formula  method  remark  trap level Et − Ev (+/0) [eV]  trap depth Ec − Et (+/0) [eV]  (+1/0) transition level referenced to vacuum [eV]
K adsorbed on free-standing single-layer 2H-MoS₂  r2SCAN+rVV10  a shallow level, mostly set by the cell's size; depends on the cell's size; such values missed their lab check  1.40  0.36  -4.76